[rev-vdW-DF2] BiSbSeTe2 in C2/m, sheet, 2 layers: VBM depth below vacuum = 5.2 eV
[RPBE] YSc₂InN₄ in I-4m2, (100) surface plane, 9.3 Å film: VBM depth below vacuum = 3.3 eV